DFT results

crystal, symmetry, functional, single-crystal elastic constant C44 [GPa], Poisson's ratio (Voigt–Reuss–Hill average), polycrystalline P-wave velocity [km/s], aggregate shear-wave velocity VS [km/s], elastic Debye temperature θD [K]
tetragonal CdBa4Te5, No. 139, PET-OMat-S (machine-learned potential), 10.07, 0.274, 3.042, 1.696, 161.6